* adsorbed Mo(C$_6$H$_6$)(CO)$_3$ on Mo(110) with preadsorbed O at 11.4 atoms/nm², cell cross-section 1.75 nm^2: rev-vdW-DF2 (remark: the layer rearranges into a higher form than its reference, and a lower one may exist; the layer has a lower arrangement that the search missed) shortest bond from adsorbate Mo to surface Mo 2.85 Å, shortest bond from adsorbate C to surface Mo 2.09 Å, shortest bond from adsorbate O to surface Mo 2.06 Å, longest Mo-C bond length within the adsorbate 2.39 Å, longest C-C bond length within the adsorbate 1.42 Å, longest C-O bond length within the adsorbate 1.33 Å
* Mo/N-terminated β-Mo$_2$N(001) with adsorbed MoO(OH)Br$_2$: rev-vdW-DF2 shortest bond from adsorbate Mo to surface Mo 2.75 Å, shortest bond from adsorbate Br to surface Mo 2.63 Å, shortest bond from adsorbate O to surface Mo 2.01 Å, longest Mo-Br bond length within the adsorbate 2.66 Å, longest Mo-O bond length within the adsorbate 2.05 Å, O-H bond length within the adsorbate 0.98 Å
* MoCl adsorbed on Si-terminated Mo3Si(110): rev-vdW-DF2 shortest bond from adsorbate Mo to surface Mo 2.44 Å, shortest bond from adsorbate Mo to surface Si 2.54 Å, Mo-Cl bond length within the adsorbate 2.29 Å